r²SCAN run on near-interface V_O–F complex for SiO2 on strain-relaxed Si0.5Ge0.5(001), a-SiO2 side of interface 1, d = 0.0 Å (remark: one site in one model; its depth differs with its charge; the same calculation in HSE06 missed its lab check) finished: thermodynamic charge transition level ε(+1/-1) referenced to the Si0.5Ge0.5 valence band maximum = 0.28 eV